Calculations on a Li–Zn defect pair (Li<sub>Ga</sub>–Zn<sub>Ga</sub>) in wurtzite gallium(III) nitride (charge -1, spin 1, about Cs symmetry, nucleus: Zn with 4 N at 2.00 to 2.03 Å, part of the defect, 3.29 Å from the atom with the most spin) with HSE06 (remark: the isotropic part lacks core polarization) yield a ⁶⁷Zn HFC tensor eigenvalue of least magnitude of -9.26 MHz, a ⁶⁷Zn HFC tensor eigenvalue of intermediate magnitude of -11.6 MHz and a ⁶⁷Zn HFC tensor eigenvalue of greatest magnitude of -15.6 MHz. Calculations on Zn on Y's site in cubic Y2O3 (Ia-3) (charge +1, spin 1, on the Y site with 6 O at a mean 2.28 Å, about C2 symmetry, nucleus: Zn with 4 O at 2.00 to 2.17 Å, part of the defect, 2.8 Å from the atom with the most spin) with HSE06 (remark: a lower, rearranged state exists; the isotropic part lacks core polarization) yield a ⁶⁷Zn HFC tensor eigenvalue of least magnitude of -11.5 MHz, a ⁶⁷Zn HFC tensor eigenvalue of intermediate magnitude of -12.1 MHz and a ⁶⁷Zn HFC tensor eigenvalue of greatest magnitude of -12.8 MHz.